Simulation summary

formula, symmetry, functional, mean reaction energy for full H2 release [eV per molecule], theoretical gravimetric H2 release capacity [%]
LiBH4 (lithium borohydride), No. 62, r2SCANh, 0.91, 18.51
β-yttrium borohydride, -, r2SCANh, 0.47, 9.07
Cs2FeH8, I-42m, r²SCAN, 0.43, 2.45
NaGaH4, I41/amd, r2SCANh, 0.33, 4.17
NaAlH4, I41/a, r²SCAN, 0.62, 7.47